compound	symmetry	case	theory	lowest zone-centre optic mode frequency (negative when imaginary) [cm^-1]
CoPt2Cu	P4/mmm, no. 123	-	EAM (force field)	79.35
Sr2Ti2Sb2OF2	I4/mmm	+2.25% biaxial strain in the (001) plane	PET-OMat-S (machine-learned potential)	71.67
CoRu8	I4/mmm, no. 139	-	SevenNet-0 (machine-learned potential)	-73.65
RaSr2Pb6As6	P-31m, no. 162	-	PET-MAD-S 1.6 (machine-learned potential)	17.22
Ti4RuPt	P4/mmm, no. 123	-	MACE-MPA-0 (machine-learned potential)	87.29
MgCd3S2Se2	R3m	-	PET-MAD-S 1.6 (machine-learned potential)	51.89
Ti8V	I4/mmm, no. 139	-	MACE-MPA-0 (machine-learned potential)	-96.36
PtMo2Si2	C2/m, no. 12	-	PET-OMat-S (machine-learned potential)	75.93
K2AlH5	P4/mmm, no. 123	-	vdW-DF-cx	102.8
CdMgTiSe4	I-4, no. 82	-	MACE-MPA-0 (machine-learned potential)	50.75
In6AlP5Sb2	R3m, no. 160	-	MACE-MPA-0+D3(BJ) (machine-learned potential)	22.26
Mg3ScTe4	Cmmm, no. 65	-	PET-OMat-S (machine-learned potential)	43.69